compound  symmetry  system  method  remark  result  measured
In2AlGa3P4Sb2  Cm  -  rSCAN  -  computed bandgap 0.00 eV  -
CdCu2SiSTe2Se  Cm  -  PBEsol  -  computed bandgap 0.29 eV  -
Cr3Ge  Pm-3n  (001) biaxial strain, ε = -1%  r2SCAN  -  lowest optical phonon frequency at Γ (imaginary shown as negative) 159.1 1/cm  -
MoPt3  Pmmn  -  LDA  -  mean atomic volume 14.8 Å^3/atom  -
ZnZr2ScN  P4/mmm  -  PET-OMat-S (machine-learned potential)  -  bulk modulus B0 129 GPa  -
CoGe2 (cobalt digermanide)  Cmce  (001) biaxial strain, ε = +0.75%  HSE06  -  computed bandgap 0.00 eV  unstrained CoGe2 (phase not stated): band gap 0 eV (metallic, no gap)
Y4CNO2  I4/mmm  constrained to the Sc4CNO2 lattice  r2SCAN  -  bulk resistivity at room temperature 12.2 micro-ohm cm  -
NbCuZn2  Cmmm  -  HSE06  -  density of states N(E) averaged over approximately EF ± 0.4 eV 0.328 states/eV per atom  -
Nb3Hf2TiC3  R3  -  r²SCAN+SOC  -  formation energy per atom -0.67 eV atom⁻¹  -
MnP  Cmcm  -  HSE06  -  formation energy per atom 0.64 eV atom⁻¹  MnP (Pnma): formation enthalpy -0.586 eV/atom
HgZnSeTe  P3m1  (001) biaxial strain, ε = -3%  Stillinger-Weber (force field)  without LO-TO splitting  highest phonon wavenumber at q = 0 (without LO–TO splitting) 317 1/cm  -
BaSrLa2Au4Sn4  C2/m  -  WC  -  density of states N(E) averaged over approximately EF ± 0.4 eV 0.468 states/eV per atom  -
InZnAsS  R3m  -  PBEsol  -  formation energy per atom -0.40 eV atom⁻¹  -
RbBrF2  P63/mmc  -  HSE06  -  formation energy per atom -1.81 eV atom⁻¹  -
TiGeO4  Cmmm  uniaxial strain ε = -1.5% along [001]  r2SCAN  -  mean atomic volume 9.9 Å^3/atom  -
Ti2N2O  I4/mmm  -  PBEsol+U  -  mean atomic volume 14.7 Å^3/atom  -
ScGaAlN3  P3m1  +0.5% uniaxial strain along [1-100]  OFR2  -  elastic strain energy 0.266 meV per atom; axial stress under uniaxial loading (tensile positive) 1.876 GPa  -
Pt2InF8  C2/m  -  r2SCAN  -  mean atomic volume 15.2 Å^3/atom  -
In2Te  P-3m1  -  WC  doubtful  ⟨vF⟩ 7.177 10⁵ m/s  -
BaCu2P4  Fddd  -  MACE-MPA-0 (machine-learned potential)  -  formation energy per atom -0.29 eV atom⁻¹  -
PtCo3Si8  Pm-3m  -  SOGGA  -  computed bandgap 0.00 eV  -
GaPdRhMg  F-43m  -  optB88-vdW  -  formation energy per atom -0.69 eV atom⁻¹  -
Heusler Co2MnSi  -  (110) biaxial strain, ε = +4.5%  v2-sregTM  -  density of states N(E) averaged over approximately EF ± 0.2 eV 0.334 states/eV per atom; ⟨vF⟩ 4.809 10⁵ m/s; spin polarization around the Fermi energy 97.53 %; largest local magnetic moment (spin contribution) 3.042 Bohr magnetons  unstrained Co2MnSi (Heusler, Fm-3m): ordered moment 3.57 μB (for Mn)
BeZn2Te3  P3m1  -  r2SCAN  -  mean atomic volume 26.6 Å^3/atom  -
SnAg  P4/nmm  -  AM05  doubtful  ⟨vF⟩ 9.678 10⁵ m/s  -
MnAgO2  C2/m  (100) biaxial strain, ε = +1%  HSE06  not the ground state  magnetic moment 1.00 μB/atom  -
n = 3 Ruddlesden–Popper Ti3Sr4O10  -  (110) biaxial strain, ε = +0.8%  r2SCAN  -  computed direct gap Eg,dir 2.561 eV  -
InGaPAs  P3m1  +1.6% biaxial strain in the (10-10) plane, other dimensions held  PBEsol  -  elastic strain energy 5.576 meV per atom; average in-plane stress (tensile positive) 2.313 GPa  -
PdLiKF6  P312  -  HSE06  -  computed direct gap Eg,dir 4.620 eV  -
ZnPtC4N4  P42/mcm  -  r²SCAN+D3(BJ)  -  mean atomic volume 19.0 Å^3/atom  -
CsLiGeF6  P312  -3% biaxial strain in the (0001) plane  HSE06  -  a 5.073 Å; c 6.633 Å; crystal density 3.667 g cm⁻³; average nearest-neighbour interatomic distance 1.955 Å; shortest center-to-vertex distance in the F coordination polyhedron 1.802 Å; maximum distance from F to its first-shell neighbors 1.802 Å  -
Li3ClIBr  Cc  -  PET-OMAD-S (machine-learned potential)  -  bulk modulus B0 20 GPa  -